Simulation summary

MnFe7 (space group Im-3m), (211) surface by r²SCAN → surface energy 2.37 J/m²
PrTiN2 (space group Pmmn), (111) surface by r²SCAN → surface energy 1.57 J/m²
Mn-Fe compound Mn5Fe (space group Cmmm), (0 0 1)-oriented surface by r²SCAN → surface energy 2.10 J/m²
radium fluoride (space group Fm-3m), (1 1 0)-oriented surface by r²SCAN → surface energy 0.41 J/m²
inverse spinel NFO (space group Imma), (0 1 3)-oriented surface by r2SCAN+U → surface energy 1.61 J/m²
Ti-Cr-Mn compound TiCrMn (space group Amm2), (1 1 0)-oriented surface by r²SCAN → surface energy 2.20 J/m²
Rb-Zn-Sn compound RbZnSn3 (space group Cmcm), (0 1 0)-oriented surface by r²SCAN → surface energy 0.40 J/m²
ternary skutterudite Sn3Co2Se3, (4-1-32)-oriented surface, non-spin-polarized by r²SCAN → surface energy 0.94 J/m²
Hf-Pd-Al compound HfPdAl (space group Amm2), (1 0 1)-oriented surface by r²SCAN → surface energy 1.99 J/m²
Bi2Ba3TeO9 (space group P-3c1), (0001)-oriented surface by r²SCAN → surface energy 0.64 J/m²
Sc-Ir-In compound Sc3Ir2In3 (space group P-62m), (11-20)-oriented surface by r²SCAN → surface energy 1.41 J/m²
Fe7Ir (space group Im-3m), (110) surface by r²SCAN → surface energy 2.51 J/m²
Li-Cu-Ga compound Li6CuGa2 (space group R-3m), (01-11)-oriented surface by r²SCAN → surface energy 0.72 J/m²
Li3BiO4 (space group P2/c), (100) surface by r²SCAN → surface energy 0.68 J/m²
Ca5Al2Bi6 (space group Pbam), (130) surface by r²SCAN → surface energy 0.52 J/m²
half-Heusler PdYSb, (1 0 0)-oriented surface by r²SCAN → surface energy 1.11 J/m²
lithium calcium germanate (space group I-42m), (1 0 0)-oriented surface by r²SCAN → surface energy 1.15 J/m²
NaAcS2 (sodium actinium sulfide) (space group I4_1/amd), (0 0 1)-oriented surface by r2SCAN+rVV10 → surface energy 0.54 J/m²
6H-BaFeO3 (space group P63/mmc), (10-11) surface by r²SCAN → surface energy 0.94 J/m²
Lu2Sn2O7 (space group Fd-3m), (110) surface by r²SCAN → surface energy 2.03 J/m²
YAsTe (space group Pnma), (1 1 2)-oriented surface by r²SCAN → surface energy 0.74 J/m²
AlIr2O6 (aluminum iridium oxide) (space group P321), (20-21)-oriented surface by r²SCAN → surface energy 1.99 J/m²
KCoN (potassium cobalt nitride) (space group P2_1/c), (0 2 1)-oriented surface by r²SCAN (remark: may be polar) → surface energy 0.44 J/m²
Lu-Mn-Sn compound Lu2MnSn2 (space group C2/m), (3 1 -1)-oriented surface by r²SCAN → surface energy 1.02 J/m²